Simulation summary

We ran HSE06+SOC on the AlGaSb (6.25% Al)–In0.25Al0.75P0.1875Sb0.8125 heterointerface grown on GaSb(110) and found that its conduction-band edge of the second layer above that of the first layer is 0.316 eV, its valence-band edge of the first layer above that of the second layer is 0.401 eV, its calculated energy gap of the first layer is 0.640 eV and its calculated energy gap of the second layer is 1.357 eV.

When ZrC on AlP(001) is calculated with r2SCAN with HSE06 band edges (remark: this method failed a lab check: a barrier's change between two contacts on one III–V crystal; this method failed a lab check: a barrier's change between two nitrides or other such compounds on Si or Ge), the n-type barrier height is 0.54 eV and the p-type barrier height is 1.72 eV.

We ran r2SCAN on CdTe(110) with a Be overlayer and found that its specific interfacial energy is 1.77 J/m².

We ran r2SCAN+rVV10 on MoSi2(101) covered by Sn(100) and found that its W_sep is 1.76 J/m², its Wad (capped at 2γ_metal) is 1.19 J/m², its wetting angle is 0 ° and its interfacial spacing d is 2.25 Å.

When a-Ge0.9Ta0.1O2.05 on GaN is calculated with r2SCAN with hybrid band edges (remark: a learned potential made the glass), the valence-band edge of the semiconductor above that of the insulator is 2.32 eV.

When BL BaSnF4 is calculated with r2SCAN+rVV10, the work of separation W_sep is 0.32 J/m², the interfacial shear stiffness is 19.7 GPa/nm and the z_min(upper-layer nuclei) − z_max(lower-layer nuclei) is 2.601 Å.

We ran r2SCAN+rVV10 on a Nb4AlC3(0001) [P63/mmc]/BaH2(100) [Pnma] stack (remark: this method failed a lab check: work of separation) and found that its W_sep is 1.78 J/m².

When a Co2B(101) [I4/mcm]/ZrIr3(100) [Pm-3m] stack is calculated with r2SCAN+rVV10, the W_sep is 5.03 J/m², the closest atomic contact across the interface is 2.14 Å and the contact potential difference is -0.57 eV.

We ran r2SCAN+rVV10 with HSE06 band edges on ScAl3(100) [Pm-3m]/HgCdTe2(001) [P-4m2] [zincblende (100)] (remark: this method failed a lab check: a barrier's change between two metals on one substrate) and found that its n-type barrier height is -0.31 eV and its p-type barrier height is 0.74 eV.

When the In0.75Al0.25P0.125Sb0.875–InAsSb (37.5% Sb) heterointerface grown on InAs0.5Sb0.5(001) is calculated with HSE06+SOC (remark: a layer has next to no gap), the conduction-band edge of the second layer above that of the first layer is -0.737 eV, the valence-band edge of the first layer above that of the second layer is 0.115 eV, the calculated energy gap of the first layer is 0.558 eV and the calculated energy gap of the second layer is -0.064 eV.

When Si(110) with a ScZn12 overlayer is calculated with r2SCAN with HSE06 band edges (remark: this method failed its lab check), the n-type barrier height is 0.44 eV and the p-type barrier height is 0.68 eV.

We ran r2SCAN+rVV10 with HSE06 band edges on CrN(100) [Fm-3m]/SiGe(110) [F-43m] and found that its valence-band edge of the film above that of the substrate is -0.79 eV and its conduction-band edge of the film above that of the substrate is -0.18 eV.